DFT results

YScAl2N4 (R3m), (11-20) surface, 4.7 Å film; vdW-DF3-opt1; calculated minimum direct energy gap: 1.200 eV